Computed values

Crystal & Space group & Case & Method & Result \\
\hline
BiSbTe & Pnma & neutral vacant bismuth site (Va$_{Bi}$), vs. pure elements, 24 atoms/cell & PET-OMat-S (machine-learned potential) & energy of formation 1.01 eV \\
Al$_{2}$B$_{4}$As$_{3}$PSb$_{2}$ & Cm & - & hybrid DFT (HSE06) & bulk modulus K 103 GPa \\
Co$_{2}$Pt$_{2}$Cu & Imm2 & - & PBEsol+DMFT & computed energy band gap 0.00 eV \\
ScPt$_{2}$Zn & P6$_{3}$/mmc & neutral scandium self-interstitial (Sc$_{i}$), 32 atoms/cell & DFT (r2SCAN) & maximum atomic displacement in the host lattice 2.309 Å \\
Mg$_{5}$Y & P4/mmm & - & TM & computed energy band gap 0.00 eV \\
α-diplatinum silicide & - & rhenium incorporated on the silicon sublattice (Re$_{Si}$), 1 out of 8 & DFT (PBEsol) & substitution energy 4.75 eV \\
In$_{4}$P$_{3}$Sb & P1 & neutral vacant indium site (Va$_{In}$) (site 3 of 4), vs. pure elements, 32 atoms/cell & PET-OMat-S+D3(BJ) (machine-learned potential) & energy of formation 1.98 eV \\
InGa$_{5}$P$_{3}$As$_{3}$ & Pmm2 & silicon incorporated on the arsenic sublattice (Si$_{As}$) (site 1 of 2), 1 out of 6 & hybrid DFT (HSE06) & computed largest spacing between adjacent energy levels near the Fermi level 1.181 eV; computed energy gap between occupied and unoccupied states 0.000 eV \\